{"compound": "corundum (Al2O3)", "system": "Al monovacancy, charge -2, spin 1/2, about C1 symmetry, nucleus: Al with 6 O at 1.83 to 1.95 Å, 1.87 Å from the atom with the most spin", "method": "r2SCAN on HSE06 geometries", "remark": "the isotropic part lacks core polarization", "²⁷Al Fermi contact coupling A_iso [MHz]": -22.6, "axial hyperfine coupling constant b of ²⁷Al with A∥ = a + 2b [MHz]": 1.01}